Computed values

## InP [F-43m], in shear on (111) along [1-10], other stresses relaxed
r²SCAN results
length of the most stretched In–P bond at 17.5% shear strain: 2.581 Å
length of the most stretched In–P bond at 21% shear strain: 2.591 Å
length of the most stretched In–P bond at 24.5% shear strain: 2.602 Å
length of the most stretched In–P bond at 28% shear strain: 2.613 Å
length of the most stretched In–P bond at 31.5% shear strain: 2.626 Å
length of the most stretched In–P bond at 35% shear strain: 2.639 Å